{"compound": "NaLa2RuO6", "space_group": "P21/c", "system": "at 600 K", "method": "r2SCAN", "median mean free path of heat-carrying phonons [nm]": 18, "v_median of heat-carrying phonons [km/s]": 2.8, "median relaxation time τ of the heat carriers [ps]": 4.9}
{"compound": "orthorhombic CsSm2Ag3Te5 (cesium samarium silver telluride)", "space_group": "Cmcm, orthorhombic", "system": "at 300 K", "method": "r2SCAN+rVV10", "median mean free path of heat-carrying phonons [nm]": 32, "v_median of heat-carrying phonons [km/s]": 1.4, "median relaxation time τ of the heat carriers [ps]": 16}
{"compound": "monoclinic MnSc2S4 (manganese scandium sulfide)", "space_group": "C2/m, monoclinic", "system": "at 300 K", "method": "r2SCAN", "median mean free path of heat-carrying phonons [nm]": 17, "v_median of heat-carrying phonons [km/s]": 3.1, "median relaxation time τ of the heat carriers [ps]": 5.1}
{"compound": "rhombohedral CuSbS3", "space_group": "R-3, rhombohedral", "system": "at 600 K", "method": "r2SCAN+rVV10", "median mean free path of heat-carrying phonons [nm]": 59, "v_median of heat-carrying phonons [km/s]": 3.1, "median relaxation time τ of the heat carriers [ps]": 17}
{"compound": "orthorhombic NiSO4", "space_group": "Pmn2_1, orthorhombic", "system": "at 600 K", "method": "r2SCAN+U", "median mean free path of heat-carrying phonons [nm]": 12, "v_median of heat-carrying phonons [km/s]": 3.4, "median relaxation time τ of the heat carriers [ps]": 3.4}
{"compound": "LaCuHf2N4", "space_group": "Cmcm", "system": "at 300 K", "method": "r2SCAN", "median mean free path of heat-carrying phonons [nm]": 19, "v_median of heat-carrying phonons [km/s]": 2.8, "median relaxation time τ of the heat carriers [ps]": 7.1}
{"compound": "hexagonal La2O2Se", "space_group": "P6_3/mmc, hexagonal", "system": "at 300 K", "method": "r2SCAN", "median mean free path of heat-carrying phonons [nm]": 38, "v_median of heat-carrying phonons [km/s]": 2.5, "median relaxation time τ of the heat carriers [ps]": 15}
{"compound": "triclinic Ca4TaN4 (calcium tantalum nitride)", "space_group": "P-1, triclinic", "system": "at 300 K", "method": "r2SCAN", "median mean free path of heat-carrying phonons [nm]": 39, "v_median of heat-carrying phonons [km/s]": 3.4, "median relaxation time τ of the heat carriers [ps]": 12}
{"compound": "rhombohedral AgCuF6 (silver copper fluoride)", "space_group": "R-3, rhombohedral", "system": "at 300 K", "method": "r2SCAN", "median mean free path of heat-carrying phonons [nm]": 29, "v_median of heat-carrying phonons [km/s]": 3.0, "median relaxation time τ of the heat carriers [ps]": 9.2}
{"compound": "Li2BeSiTe4", "space_group": "I-4", "system": "at 600 K", "method": "r2SCAN+rVV10", "median mean free path of heat-carrying phonons [nm]": 36, "v_median of heat-carrying phonons [km/s]": 1.7, "median relaxation time τ of the heat carriers [ps]": 18}
{"compound": "CoMn3O8", "space_group": "R-3m", "system": "at 600 K", "method": "r2SCAN+U+rVV10", "median mean free path of heat-carrying phonons [nm]": 36, "v_median of heat-carrying phonons [km/s]": 5.1, "median relaxation time τ of the heat carriers [ps]": 6.5}
{"compound": "PdF2-type MgF2", "system": "at 300 K", "method": "r2SCAN", "median mean free path of heat-carrying phonons [nm]": 8.7, "v_median of heat-carrying phonons [km/s]": 3.4, "median relaxation time τ of the heat carriers [ps]": 3.0}